Simulation summary

formula & symmetry & system & functional & electron band mass [m0] & experiment \\
\hline
rock salt calcium telluride & Fm-3m & - & DFT-PBE & 0.36 & - \\
CaO (quicklime) & - & - & DFT (LDA) & 0.53 & CaO (phase not stated): electron mass = 0.5 m_e (700 K, Hall mobility) \\
cubic Au2S (gold(I) sulfide) & Pn-3m & - & DFT-PBEsol & 0.19 & - \\
tetragonal ordered Mg0.5Zn0.5Te & P-4m2 & +1% biaxial strain in (001), no Poisson relaxation & PBE+D3 & 0.12 & - \\